Calculated properties

Compound & Symmetry & Case & Method & Remark & Result \\
\hline
clean monoclinic ZrO₂(-111) surface & - & gain peak (mostly the antisymmetric deformation of CH3 bonded to N; the lower in wavenumber of 2 such) in the infrared difference spectrum (after less before, reacting groups only, field normal to the surface, 20 cm-1 line width) of the step SiMe3(NMe2) → SiMe3* + NMe2*, cell covering 1.3 square nanometres & r2SCAN+rVV10 & not checked against measurements; the product may have lower forms & IR intensity gained per cell (single-line equivalent at equal height) 1.5 km/mol \\
C & Fd-3m & Be on C's site next to Mg on C's site, charge +1, spin 1/2, about Cs symmetry, nucleus: C with 4 C at 1.48 to 1.55 Å, 1.48 Å from the atom with the most spin, mean of 2 alike & r2SCAN on HSE06 geometries & in a test radical the isotropic part was over 25% off the all-electron value & ¹³C isotropic hyperfine parameter a_iso -13.6 MHz; ¹³C anisotropic hyperfine parameter b (A∥ = a + 2b) 1.46 MHz \\
CaTiO₃ in the perovskite structure with 1 Na and 1 F substituting for Ca and O, respectively, per 8 f.u. & - & Pm-symmetry configuration, lowest in energy of those found, stress σ = 0, pseudocubic directions with c ≥ b ≥ a & LDA & not checked against measurements; the perovskite cell's tilts and polarity may come from its cation order & mean angle subtended at a shared anion by adjacent octahedral cations 153.1 °; maximum deviation from 90° of the angles between lattice vectors 1.2 ° \\
hydroxyl-covered β-Ga₂O₃(010) slab with 5.8 terminal and 5.8 bridging OH per nm² of surface & - & surface O atom (bonded to 2 H and Ga; donating 2 H bonds to O; 0.1 Å below the adsorbate-free surface's top heavy atom) beside reacted MoF6 (split into F5MoO (with O from the slab, on Ga) and F (on Ga)), areal coverage of 0.73 per square nanometer & r2SCAN+rVV10 & other products may be lower & minimum bond distance r_min(O–H) 1.00 angstrom; distance from O to its farthest bonded H neighbor 1.08 angstrom; d(O–Ga) 1.85 angstrom; H-to-acceptor separation in the shortest hydrogen bond donated to oxygen 1.37 angstrom \\
non-crystalline In-Zn oxide of metal composition In:Zn = 5:1 & - & O atom (neighbours In at 2.02 Å (which has 5 O), In at 2.09 Å (5 O), In at 2.10 Å (3 O); 2.88 Å from the defect) at an O vacancy (charge 0; the missing O was bonded to 1 In and 2 Zn; nearest metals In at 1.7 Å, Zn at 1.7 Å, Zn at 2.6 Å, In at 3.5 Å and In at 3.6 Å) & r2SCAN with a full core hole & such values missed their lab check; a learned potential made the glass & O K-edge NEXAFS onset shift referenced to the same atom without the defect -0.12 eV; defect-induced shift of the same atom's O K-edge absorption centroid -0.14 eV \\
AlN(10-10) with NH₂ and H coadsorbed one per site on all first-layer Al and N atoms respectively & - & band of the C-C stretch of CH3 bonded to C (mixed with the N-C stretch of CH2 bonded to C and N; rock of CH3 bonded to C; the lower in wavenumber of 2 such; 3 modes per cell) at the reacting site after the step N-H* + Hf(NEtMe)4 → N-Hf(NEtMe)3* + HNEtMe, cell covering 0.9 square nanometres & rev-vdW-DF2 & not checked against measurements; the product may have lower forms & IR intensity per cell with the field normal to the surface 0.4 km/mol \\
vapor-phase ligand-exchange reaction of Hf(N(CH₃)₂)4 with BCl₃ to Hf(N(CH₃)₂)3Cl + BCl₂N(CH₃)₂ & - & - & transition-state theory with Eckart tunneling on PBE0-D3(BJ)//ωB97X-D3(BJ) & not checked against measurements; in ωB97M-V at 300 °C it's limited by collisions, so only an upper bound; overstated, as the saddle lies below the reactants & log10 of the bimolecular rate constant in cm³/(molecule·s) at 100 °C (high-pressure limit) -9.6; log10 of the bimolecular rate constant in cm³/(molecule·s) at 200 °C (high-pressure limit) -9.6; log10 of the bimolecular rate constant in cm³/(molecule·s) at 300 °C (high-pressure limit) -9.5; log10 of the bimolecular rate constant in cm³/(molecule·s) at 400 °C (high-pressure limit) -9.5 \\
Al(CH3CH(CH2)CH3) adsorbed on Al/Cu-terminated η2-CuAl(001) (axes b < c < a) & - & - & rev-vdW-DF2 & - & shortest bond from adsorbate Al to surface Al 2.64 angstrom; nearest surface Cu distance from adsorbate Al 2.72 angstrom; Al-C bond length of the adsorbed species 2.01 angstrom; maximum C-C bond length within the adsorbate 1.54 angstrom \\